Computed values

An O atom (bonded to 1 Ga and 2 Zn at 1.84 to 1.95 Å) in a-GaZnO (Ga:Zn = 1:1) (defect-free, quenched sample 5) was studied in HSE06 on r2SCAN geometries (remark: such values missed their lab check; a learned potential made the glass), where its quadrupole coupling C_Q of ¹⁷O equals 5.49 MHz.
An O atom (bonded to 3 Ga; 3.14 Å from the defect) at an O vacancy (charge 0; the missing O was bonded to 2 Ga and 1 Zn; nearest metals Ga at 1.4 Å, Ga at 1.7 Å, Zn at 2.1 Å, Ga at 3.5 Å and Ga at 3.8 Å) in a-GaZnO (Ga:Zn = 2:1) was studied in r²SCAN (remark: such values missed their lab check; a learned potential made the glass), where its quadrupole coupling C_Q of ¹⁷O equals 4.92 MHz and its field-gradient asymmetry η equals 0.32.
An O atom (bonded to 3 In; 3.99 Å from the defect) at an O vacancy (charge +2; the missing O was bonded to 3 In and 1 Ga; nearest metals In at 2.2 Å, Ga at 2.2 Å, In at 2.3 Å, In at 2.5 Å and In at 3.3 Å) in amorphous In-Ga oxide (In:Ga = 3:1) was studied in HSE06 on r2SCAN geometries (remark: such values missed their lab check; a learned potential made the glass; the structure isn't a minimum in HSE06), where its quadrupole coupling C_Q of ¹⁷O equals 5.35 MHz.
An O atom (bonded to 3 Ga at 1.80 to 1.89 Å) in glassy Ga₂O₃ (defect-free, quenched sample 7) was studied in HSE06 on r2SCAN geometries (remark: such values missed their lab check; a learned potential made the glass), where its quadrupole coupling C_Q of ¹⁷O equals 6.93 MHz.
An O atom (bonded to 3 Ga; 2.92 Å from the defect) at interstitial H (charge -1; as a hydroxyl; nearest metals Ga at 2.5 Å, Ga at 2.5 Å, Ga at 2.5 Å, Zn at 2.6 Å and Ga at 3.2 Å) in amorphous Ga-Zn oxide (Ga:Zn = 5:1) was studied in r²SCAN (remark: such values missed their lab check; a learned potential made the glass; metals trap two of the electrons), where its quadrupole coupling C_Q of ¹⁷O equals 5.07 MHz and its field-gradient asymmetry η equals 0.85.
Within LAK on r2SCAN geometries, an O atom (neighbours Zn at 1.89 Å (which has 3 O), Zn at 1.89 Å (4 O), In at 2.00 Å (5 O); 2.52 Å from the defect) at an O vacancy holding one H (charge -1; as H on metal; the missing O was bonded to 2 In and 2 Zn; nearest metals Zn at 1.7 Å, In at 1.8 Å, Zn at 2.0 Å, In at 2.4 Å and In at 3.5 Å) in amorphous In-Ga-Zn oxide (In:Ga:Zn = 2:1:3) (remark: such values missed their lab check; a learned potential made the glass; it may ionize in a larger cell; metals trap two of the electrons, and in HSE06 such forms are almost never as stable as charge +1) is found to have a quadrupole coupling C_Q of ¹⁷O of 4.27 MHz and a field-gradient asymmetry η of 0.21.
Within LAK on r2SCAN geometries, an O atom (of a hydroxyl; neighbours In at 2.18 Å (which has 6 O), Ga at 2.24 Å (6 O), In at 2.25 Å (6 O); H at 0.979 Å; 0.98 Å from the defect) at interstitial H (charge +1; as a hydroxyl; nearest metals Ga at 2.6 Å, In at 2.7 Å, In at 2.8 Å, In at 2.8 Å and Ga at 3.1 Å) in a-InGaO (In:Ga = 2:1) (remark: such values missed their lab check; a learned potential made the glass) is found to have a quadrupole coupling C_Q of ¹⁷O of -6.17 MHz and a field-gradient asymmetry η of 0.57.
An O atom (bonded to 3 Ga; 3.98 Å from the defect) at an O vacancy (charge +2; the missing O was bonded to 1 In and 2 Ga; nearest metals In at 1.8 Å, Ga at 2.2 Å, Ga at 2.5 Å, In at 3.2 Å and Ga at 3.5 Å) in amorphous indium gallium zinc oxide with an atomic ratio of In:Ga:Zn = 1:4:1 was studied in LAK on r2SCAN geometries (remark: such values missed their lab check; a learned potential made the glass; includes a lasting rearrangement of the glass), where its quadrupole coupling C_Q of ¹⁷O equals 5.16 MHz.
An O atom (bonded to 1 In and 2 Ga at 1.85 to 2.33 Å) in a-InGaO (In:Ga = 1:5) (defect-free, quenched sample 7) was studied in HSE06 on r2SCAN geometries (remark: such values missed their lab check; a learned potential made the glass), where its quadrupole coupling C_Q of ¹⁷O equals 5.77 MHz.
Within LAK on r2SCAN geometries, an O atom (bonded to 1 In and 3 Zn; 3.18 Å from the defect) at interstitial H (charge -1; as H on metal; nearest metals In at 1.9 Å, In at 2.0 Å, Zn at 2.8 Å, In at 2.9 Å and Zn at 3.1 Å) in a-InZnO (In:Zn = 1:2) (remark: such values missed their lab check; a learned potential made the glass; usually not the lowest form at this charge) is found to have a quadrupole coupling C_Q of ¹⁷O of 1.69 MHz.
An O atom (bonded to 1 Ga and 2 Zn; 3.98 Å from the defect) at an O vacancy with one H 2.1 Å away (charge +1; as H on metal; the missing O was bonded to 3 Ga; the metals nearest to the vacant site are Ga at 1.9 Å, Ga at 2.2 Å, Ga at 2.4 Å, Zn at 2.6 Å and Zn at 2.7 Å) in a-GaZnO (Ga:Zn = 1:2) was studied in HSE06 on r2SCAN geometries (remark: such values missed their lab check; a learned potential made the glass), where its quadrupole coupling C_Q of ¹⁷O equals 5.28 MHz.
Within HSE06 on r2SCAN geometries, an O atom (bonded to 4 In; 2.97 Å from the defect) at interstitial H (charge -1; as a hydroxyl; nearest metals Zn at 2.3 Å, Zn at 2.5 Å, In at 2.8 Å, Zn at 3.3 Å and In at 3.3 Å) in a-InZnO (In:Zn = 1:1) (remark: such values missed their lab check; a learned potential made the glass; it may ionize in a larger cell; metals trap two of the electrons, and in HSE06 such forms are almost never as stable as charge +1) is found to have a quadrupole coupling C_Q of ¹⁷O of -3.32 MHz.
An O atom (bonded to 3 In and 1 Ga; 3.91 Å from the defect) at an O vacancy (charge +2; the missing O was bonded to 3 In and 1 Ga; nearest metals Ga at 2.3 Å, In at 2.3 Å, In at 2.4 Å, In at 2.7 Å and Ga at 2.9 Å) in a-InGaO (In:Ga = 1:2) was studied in LAK on r2SCAN geometries (remark: such values missed their lab check; a learned potential made the glass), where its quadrupole coupling C_Q of ¹⁷O equals -2.92 MHz.
An O atom (bonded to 2 Ga and 1 Zn; 2.69 Å from the defect) at an O vacancy holding one H (charge -1; as H on metal; the missing O was bonded to 1 In, 1 Ga and 1 Zn; nearest metals Ga at 1.6 Å, In at 1.9 Å, Zn at 1.9 Å, Ga at 3.2 Å and In at 3.5 Å) in a-InGaZnO₄ (cooling rate 3 K/ps) was studied in r²SCAN (remark: such values missed their lab check; a learned potential made the glass; metals trap two of the electrons, and in HSE06 such forms are almost never as stable as charge +1; includes a lasting rearrangement of the glass), where its quadrupole coupling C_Q of ¹⁷O equals 5.84 MHz and its field-gradient asymmetry η equals 0.58.
Within LAK on r2SCAN geometries, an O atom (bonded to 1 Ga and 2 Zn; 3.01 Å from the defect) at interstitial H (charge -1; as a hydroxyl; nearest metals Zn at 2.5 Å, Zn at 2.5 Å, Zn at 3.3 Å, Zn at 3.4 Å and Zn at 3.6 Å) in a-GaZnO (Ga:Zn = 1:5) (remark: such values missed their lab check; a learned potential made the glass; it may ionize in a larger cell; metals trap two of the electrons, and in HSE06 such forms are almost never as stable as charge +1) is found to have a quadrupole coupling C_Q of ¹⁷O of 4.58 MHz.
Within HSE06 on r2SCAN geometries, an O atom (bonded to 4 In; 2.77 Å from the defect) at an O vacancy (charge +2; the missing O was bonded to 3 In and 1 Zn; nearest metals In at 2.2 Å, In at 2.3 Å, Zn at 2.7 Å, In at 2.7 Å and In at 3.4 Å) in a-InZnO (In:Zn = 5:1) (remark: such values missed their lab check; a learned potential made the glass) is found to have a quadrupole coupling C_Q of ¹⁷O of -3.02 MHz.